First-principles data

## monoclinic HfO₂ in P2₁/c, lanthanum–yttrium complex (La_Hf–Y_Hf), charge -1, spin 1/2, about C1 symmetry, nucleus: O with 1 Hf at 2.06 Å, 1 O at 2.13 Å, 1 Y at 2.17 Å and 1 La at 2.30 Å, with the most spin
r²SCAN on HSE06 geometries results
remark: this charge is never the stable one; in a test radical the isotropic part was over 25% off the all-electron value
¹⁷O Fermi contact term: -77.8 MHz
anisotropic ¹⁷O hyperfine coupling constant b (A∥ = a + 2b): -83.4 MHz

## α-quartz SiO2 in P3221, Zr on Si's site next to interstitial Na, charge 0, spin 1/2, about C1 symmetry, nucleus: O with 1 Si at 1.59 Å, 1 Zr at 2.06 Å and 1 Na at 2.25 Å, 2.06 Å from the atom with the most spin
r²SCAN on HSE06 geometries results
remark: this charge is never the stable one; in a test radical the isotropic part was over 25% off the all-electron value
¹⁷O Fermi contact term: -9.17 MHz
anisotropic ¹⁷O hyperfine coupling constant b (A∥ = a + 2b): -3.72 MHz

## HfZrO4 in Pc, Al on Hf's site next to Ti on Hf's site, polar orthorhombic phase, Hf and Zr in alternate (001) planes, charge -2, spin 1/2, about C1 symmetry, nucleus: O with 1 Ti at 2.07 Å, 1 Zr at 2.10 Å and 1 Hf at 2.13 Å, 2.07 Å from the atom with the most spin
PBEsol on HSE06 geometries results
¹⁷O Fermi contact term: 4.60 MHz
anisotropic ¹⁷O hyperfine coupling constant b (A∥ = a + 2b): -1.86 MHz
electric quadrupole interaction constant eQV_zz/h of O-17: 1.68 MHz
N↑ − N↓ in the atom's Voronoi cell: 0.015 electrons

## ZnO, copper–gallium complex (Cu_Zn–Ga_Zn), charge +1, spin 1/2, about C1 symmetry, nucleus: O with 1 Cu at 1.91 Å and 3 Zn at 1.98 to 1.99 Å, 1.91 Å from the atom with the most spin
PBEsol on HSE06 geometries results
¹⁷O Fermi contact term: -33.1 MHz
anisotropic ¹⁷O hyperfine coupling constant b (A∥ = a + 2b): -21.8 MHz
electric quadrupole interaction constant eQV_zz/h of O-17: -2.45 MHz
N↑ − N↓ in the atom's Voronoi cell: 0.134 electrons

## A-La₂O₃, zirconium–vacancy complex (Zr_La–V_O), charge -2, spin 3/2, on the O site with 4 La at a mean 2.39 Å, about C3v symmetry, nucleus: O with 4 La at 2.35 to 2.43 Å, 2.39 Å from the atom with the most spin, mean of 6 alike
PBEsol on HSE06 geometries results
¹⁷O Fermi contact term: -0.13 MHz
anisotropic ¹⁷O hyperfine coupling constant b (A∥ = a + 2b): -0.54 MHz
electric quadrupole interaction constant eQV_zz/h of O-17: 0.56 MHz
N↑ − N↓ in the atom's Voronoi cell: 0.044 electrons

## m-ZrO₂, silicon–hydrogen complex (Si_Zr–Hᵢ), charge 0, spin 1/2, about C1 symmetry, nucleus: O with 1 H at 1.00 Å and 3 Zr at 2.17 to 2.26 Å, 2.92 Å from the atom with the most spin
HSE06 hybrid DFT results
remark: this charge is never the stable one
¹⁷O Fermi contact term: -66.0 MHz
anisotropic ¹⁷O hyperfine coupling constant b (A∥ = a + 2b): -14.4 MHz
electric quadrupole interaction constant eQV_zz/h of O-17: -5.62 MHz
η: 0.03
N↑ − N↓ in the atom's Voronoi cell: 0.081 electrons
s-orbital spin population in the atom's PAW sphere: 0.008 electrons

## sapphire (Al₂O₃), carbon–gallium complex (C_Al–Ga_Al), charge 0, spin 1/2, about C1 symmetry, nucleus: O with 1 C at 1.38 Å, 2 Al at 1.95 to 2.15 Å and 1 Ga at 2.23 Å, 1.38 Å from the atom with the most spin
PBEsol on HSE06 geometries results
remark: this charge is never the stable one
¹⁷O Fermi contact term: -11.4 MHz
anisotropic ¹⁷O hyperfine coupling constant b (A∥ = a + 2b): -13.1 MHz
electric quadrupole interaction constant eQV_zz/h of O-17: -8.48 MHz
N↑ − N↓ in the atom's Voronoi cell: 0.074 electrons

## monoclinic Ga₂O₃, germanium–nitrogen complex (Ge_Ga–N_O), charge +1, spin 1/2, on the Ga site with 4 O at a mean 1.84 Å and the O site with 3 Ga at a mean 1.87 Å, about C1 symmetry, nucleus: O with 3 Ga at 1.84 to 1.94 Å, 2.93 Å from the atom with the most spin
DD-PBE0 on HSE06 geometries results
¹⁷O Fermi contact term: -4.62 MHz
anisotropic ¹⁷O hyperfine coupling constant b (A∥ = a + 2b): -4.81 MHz
electric quadrupole interaction constant eQV_zz/h of O-17: 6.16 MHz
N↑ − N↓ in the atom's Voronoi cell: 0.026 electrons

## MgO, rhodium dopant on a magnesium site, charge +2, spin 1/2, about D4h symmetry, nucleus: O with 1 Rh at 2.04 Å and 5 Mg at 2.13 to 2.22 Å, 2.04 Å from the atom with the most spin, mean of 2 alike
PBEsol on HSE06 geometries results
¹⁷O Fermi contact term: -0.66 MHz
anisotropic ¹⁷O hyperfine coupling constant b (A∥ = a + 2b): 0.36 MHz
electric quadrupole interaction constant eQV_zz/h of O-17: -5.79 MHz
N↑ − N↓ in the atom's Voronoi cell: -0.007 electrons

## cubic Y₂O₃, calcium–nitrogen complex (Ca_Y–N_O), charge +1, spin 1/2, on the Y site with 6 O at a mean 2.28 Å, about C1 symmetry, nucleus: O with 4 Y at 2.27 to 2.33 Å, 2.89 Å from the atom with the most spin
DD-PBE0 on HSE06 geometries results
¹⁷O Fermi contact term: -4.28 MHz
anisotropic ¹⁷O hyperfine coupling constant b (A∥ = a + 2b): -3.19 MHz
electric quadrupole interaction constant eQV_zz/h of O-17: -0.94 MHz
N↑ − N↓ in the atom's Voronoi cell: 0.018 electrons

## bixbyite In₂O₃ in Ia3̄, carbon–tin complex (C_O–Sn_In), charge 0, spin 1/2, on the In site with 6 O at a mean 2.18 Å, about C1 symmetry, nucleus: O with 4 In at 2.16 to 2.21 Å, 2.91 Å from the atom with the most spin
HSE06 hybrid DFT results
¹⁷O Fermi contact term: -21.8 MHz
anisotropic ¹⁷O hyperfine coupling constant b (A∥ = a + 2b): -6.86 MHz
electric quadrupole interaction constant eQV_zz/h of O-17: 1.11 MHz
η: 0.50
N↑ − N↓ in the atom's Voronoi cell: 0.043 electrons
s-orbital spin population in the atom's PAW sphere: 0.003 electrons

## tetragonal SrTiO3 in I4/mcm, Au on Ti's site, charge 0, spin 1/2, about C1 symmetry, nucleus: O with 1 Ti at 1.87 Å, 1 Au at 2.14 Å and 3 Sr at 2.54 to 2.89 Å, 2.14 Å from the atom with the most spin
DD-PBE0 on HSE06 geometries results
remark: this charge is never the stable one; some of the distortion may be the host's own
¹⁷O Fermi contact term: -110 MHz
anisotropic ¹⁷O hyperfine coupling constant b (A∥ = a + 2b): -32.5 MHz
electric quadrupole interaction constant eQV_zz/h of O-17: -5.35 MHz
N↑ − N↓ in the atom's Voronoi cell: 0.200 electrons